First-principles data

Calculations on an In atom (bonded to 5 O; 3.77 Å from the defect) at an O vacancy holding one H (charge -1; as H on metal; the missing O was bonded to 3 In; nearest metals In at 1.8 Å, In at 2.2 Å, In at 2.2 Å, In at 2.9 Å and In at 3.6 Å) in amorphous oxide with a metal composition of In:Ga:Zn = 10:1:1 with LAK on r²SCAN geometries (remark: such values missed their lab check, which had only other elements; a learned potential made the glass; it may ionize in a larger cell; metals trap two of the electrons, and in HSE06 such forms are almost never as stable as charge +1) yield a nuclear quadrupole interaction constant C_Q(¹¹⁵In) of -134 MHz.